Computed values

ωB97M-V/SMD//B3LYP-D4 with no outer waters run on aqueous [In(C2O4)3]³⁻, distorted octahedral, singlet, ligand bound by 6 carboxyl O; ligand, in any protonation state: oxalate finished: Wiberg bond index (WBI) for In–O(carboxyl) = 0.34